DFT results

crystal  method  remark  log10 of the thermal desorption rate constant k_des in s⁻¹ at 200 °C  log10 of the thermal desorption rate constant k_des in s⁻¹ at 300 °C  log10 of the thermal desorption rate constant k_des in s⁻¹ at 400 °C
HN(CH3)2* on Al/Cu-terminated θ-CuAl2(101)  detailed balance with unit sticking on r2SCAN+rVV10//rev-vdW-DF2  the same calculation in rev-vdW-DF2 missed its lab check on binding energies  3.1  5.4  7.0